Simulation summary

HSE06 hybrid DFT run on Sc4GeTe3 [Cmmm, no. 65] finished: mean density of states in a window of roughly ±0.4 eV centred on E_F = 0.384 states/eV per atom
r2SCAN+SOC run on La2Sb [P4/nmm, no. 129], (100) surface plane, 9.2 Å film finished: mean density of states in a window of roughly ±0.2 eV centred on E_F = 1.274 states/eV per atom
r2SCAN+SOC run on IrRh3 [I4/mmm, no. 139], (100) surface plane, 9.5 Å film finished: E_surf = 2.78 J/m2
HSE06 hybrid DFT run on rhombohedral La2CoMnO6, (11-20) surface plane, 8.2 Å film finished: net magnetic moment μ = 0.60 μB per atom
DFT (PBEsol) run on Cs2MgI4 [I4/mmm, no. 139] finished: C44 = 2.34 GPa, ν (Hill average) = 0.326, aggregate compressional wave velocity V_P = 2.199 km/s, v_t (polycrystal) = 1.117 km/s, Debye temperature from elastic constants = 105.0 K
DFT-LDA run on BC2V6 [R-3] (remark: doubtful: it includes the strain energy of another functional's geometry) finished: formation energy referenced to the P-3m1 phases of CV2 and BV2 = 3.948 meV atom⁻¹
r2SCAN meta-GGA run on Ti5Co [P6_3/mmc, no. 194], (10-10) surface plane, 14.1 Å film finished: mean density of states in a window of roughly ±0.2 eV centred on E_F = 1.134 states/eV per atom
r2SCAN meta-GGA run on TiMoN [P4/nmm] finished: volume per atom = 11.8 Å³/atom